Crystal	Space group	Functional	Result
rubidium tin molybdenum fluoride (RbSn$_2$MoF$_8$)	P$\bar{1}$	r²SCAN+U	electrons per atom (filled shells, Mo 4d) 3.8; band centre from the valence band top (filled shells, Mo 4d) -2.57 eV; electrons per atom (filled shells, F 2p) 5.6; band centre from the valence band top (filled shells, F 2p) -4.38 eV
12R-Cs$_2$NaFeF$_6$	-	r²SCAN+U	electrons per atom (filled shells, Cs 5p) 6.0; band centre from the valence band top (filled shells, Cs 5p) -5.06 eV; electrons per atom (filled shells, Fe 3d) 5.5; band centre from the valence band top (filled shells, Fe 3d) -4.98 eV; electrons per atom (filled shells, F 2p) 5.8; band centre from the valence band top (filled shells, F 2p) -1.84 eV
Ba-Pd-Zn-Al compound BaPdZnAl	R3m	r2SCAN	electrons per atom (filled shells, Ba 5p) 6.0; band centre from the Fermi level (filled shells, Ba 5p) -14.22 eV; electrons per atom (filled shells, Pd 4d) 9.5; band centre from the Fermi level (filled shells, Pd 4d) -3.33 eV; electrons per atom (filled shells, Zn 3d) 10; band centre from the Fermi level (filled shells, Zn 3d) -7.45 eV
thallium indium tin chloride (TlInSn$_2$Cl$_8$)	P$\bar{1}$	r²SCAN+rVV10	electrons per atom (filled shells, Tl 6s) 2.0; band centre from the valence band top (filled shells, Tl 6s) -3.07 eV; electrons per atom (filled shells, Tl 6p) 0.7; electrons per atom (filled shells, In 5s) 0.8; band centre from the valence band top (filled shells, In 5s) -6.80 eV; electrons per atom (filled shells, In 5p) 1.4
Y4Ni2InGe4	C2/m	r2SCAN	electrons per atom (filled shells, Y 4d) 2.1; band centre from the Fermi level (filled shells, Y 4d) -2.47 eV; electrons per atom (filled shells, Ni 3d) 8.9; band centre from the Fermi level (filled shells, Ni 3d) -1.95 eV; electrons per atom (filled shells, In 5s) 1.1; band centre from the Fermi level (filled shells, In 5s) -6.01 eV
K5NaO2Cl2	Amm2	r²SCAN+rVV10	electrons per atom (filled shells, K 3p) 6.0; band centre from the valence band top (filled shells, K 3p) -13.78 eV; electrons per atom (filled shells, O 2p) 5.4; band centre from the valence band top (filled shells, O 2p) -0.51 eV; electrons per atom (filled shells, Cl 3p) 5.7; band centre from the valence band top (filled shells, Cl 3p) -4.18 eV
cubic NdNi4Cd	F-43m	r2SCAN	electrons per atom (filled shells, Nd 5d) 2.9; band centre from the Fermi level (filled shells, Nd 5d) -2.65 eV; electrons per atom (filled shells, Ni 3d) 8.9; band centre from the Fermi level (filled shells, Ni 3d) -1.64 eV; electrons per atom (filled shells, Cd 4d) 9.9; band centre from the Fermi level (filled shells, Cd 4d) -9.11 eV
lanthanum cobalt selenide (La$_2$CoSe)	Cmcm	r²SCAN+rVV10	electrons per atom (filled shells, Se 4p) 4.4; band centre from the Fermi level (filled shells, Se 4p) -4.41 eV
C$_{12}$H$_8$CaN$_2$O$_6$	P2$_1$/c	r²SCAN+rVV10	electrons per atom (filled shells, C 2p) 2.7; band centre from the valence band top (filled shells, C 2p) -5.24 eV; electrons per atom (filled shells, O 2p) 4.7; band centre from the valence band top (filled shells, O 2p) -2.68 eV; electrons per atom (filled shells, N 2p) 2.5; band centre from the valence band top (filled shells, N 2p) -7.15 eV
Hf-Ru-In compound Hf$_6$RuIn$_2$	P$\bar{6}$2m	r2SCAN	electrons per atom (filled shells, In 5p) 2.5; band centre from the Fermi level (filled shells, In 5p) -2.48 eV
Rh5GeSi2	Pbam	r2SCAN	electrons per atom (filled shells, Si 3p) 2.5; band centre from the Fermi level (filled shells, Si 3p) -4.80 eV
RbSe$_3$S	P$\bar{1}$	r²SCAN+rVV10	electrons per atom (filled shells, Rb 4p) 6.0; band centre from the valence band top (filled shells, Rb 4p) -10.92 eV; electrons per atom (filled shells, Se 4p) 4.2; band centre from the valence band top (filled shells, Se 4p) -3.38 eV; electrons per atom (filled shells, S 3p) 4.4; band centre from the valence band top (filled shells, S 3p) -3.44 eV
manganese iron aluminum carbide (Mn$_2$Fe$_4$Al$_2$C)	P4/mmm	r2SCAN	electrons per atom (filled shells, C 2p) 3.5; band centre from the Fermi level (filled shells, C 2p) -5.33 eV
Sr2Tc2Ge2N	C2/m	r2SCAN	electrons per atom (filled shells, N 2p) 4.1; band centre from the Fermi level (filled shells, N 2p) -5.05 eV
La-Sn-Bi compound La$_8$Sn$_5$Bi	I$\bar{4}$	r2SCAN	electrons per atom (filled shells, La 5d) 2.0; band centre from the Fermi level (filled shells, La 5d) -1.90 eV; electrons per atom (filled shells, La 4f) 0.1; band centre from the Fermi level (filled shells, La 4f) -1.33 eV; electrons per atom (filled shells, Sn 5s) 1.4; band centre from the Fermi level (filled shells, Sn 5s) -6.99 eV
yttrium rhodium phosphide (Y$_2$RhP)	Amm2	r2SCAN	electrons per atom (filled shells, Y 4d) 2.0; band centre from the Fermi level (filled shells, Y 4d) -2.32 eV; electrons per atom (filled shells, Rh 4d) 8.4; band centre from the Fermi level (filled shells, Rh 4d) -2.14 eV; electrons per atom (filled shells, P 3p) 3.9; band centre from the Fermi level (filled shells, P 3p) -3.21 eV
barium palladium tin antimonide (Ba$_2$Pd$_4$SnSb$_3$)	P$\bar{4}$m2	r2SCAN	electrons per atom (filled shells, Sn 5p) 2.8; band centre from the Fermi level (filled shells, Sn 5p) -2.77 eV; electrons per atom (filled shells, Sb 5s) 1.7; band centre from the Fermi level (filled shells, Sb 5s) -9.57 eV; electrons per atom (filled shells, Sb 5p) 3.8; band centre from the Fermi level (filled shells, Sb 5p) -3.00 eV
Ti-Zn-Ga compound Ti$_{12}$Zn$_3$Ga	P4/mmm	r2SCAN	electrons per atom (filled shells, Ti 3d) 3.0; band centre from the Fermi level (filled shells, Ti 3d) -1.18 eV; electrons per atom (filled shells, Zn 3d) 9.9; band centre from the Fermi level (filled shells, Zn 3d) -6.98 eV; electrons per atom (filled shells, Ga 4s) 1.2; band centre from the Fermi level (filled shells, Ga 4s) -7.00 eV
ordered Rb$_{0.5}$K$_{0.5}$AsO$_3$	C2/c	r2SCAN	electrons per atom (filled shells, As 4p) 1.3; band centre from the valence band top (filled shells, As 4p) -4.23 eV; electrons per atom (filled shells, O 2p) 5.0; band centre from the valence band top (filled shells, O 2p) -1.87 eV
Tl3Ce2CrSe6	C2/m	r²SCAN+rVV10	electrons per atom (filled shells, Tl 6s) 1.9; band centre from the Fermi level (filled shells, Tl 6s) -5.31 eV; electrons per atom (filled shells, Tl 6p) 1.0; electrons per atom (filled shells, Ce 5d) 1.8; electrons per atom (filled shells, Ce 4f) 1.2; band centre from the Fermi level (filled shells, Ce 4f) -0.29 eV
Ca-Ni-Pd-Pt compound Ca$_3$Ni$_2$PdPt$_6$	R$\bar{3}$m	r2SCAN	electrons per atom (filled shells, Ni 3d) 8.8; band centre from the Fermi level (filled shells, Ni 3d) -1.64 eV; electrons per atom (filled shells, Pd 4d) 9.4; band centre from the Fermi level (filled shells, Pd 4d) -2.96 eV; electrons per atom (filled shells, Pt 5d) 9.1; band centre from the Fermi level (filled shells, Pt 5d) -3.41 eV
ordered PdTe$_{1.5}$Se$_{0.5}$	C2/m	r²SCAN+rVV10	electrons per atom (filled shells, Se 4p) 4.3; band centre from the Fermi level (filled shells, Se 4p) -3.45 eV
C$_{10}$H$_{18}$N$_2$O$_3$	P2$_1$	r²SCAN+rVV10	electrons per atom (filled shells, C 2p) 2.8; band centre from the valence band top (filled shells, C 2p) -4.90 eV; electrons per atom (filled shells, H 1s) 0.7; band centre from the valence band top (filled shells, H 1s) -4.90 eV; electrons per atom (filled shells, O 2p) 4.6; band centre from the valence band top (filled shells, O 2p) -3.31 eV
Rb$_2$SeOF$_4$	Cmcm	r2SCAN	electrons per atom (filled shells, Rb 4p) 6.0; band centre from the valence band top (filled shells, Rb 4p) -7.81 eV; electrons per atom (filled shells, Se 4p) 2.0; band centre from the valence band top (filled shells, Se 4p) -4.52 eV; electrons per atom (filled shells, O 2p) 4.8; band centre from the valence band top (filled shells, O 2p) -1.46 eV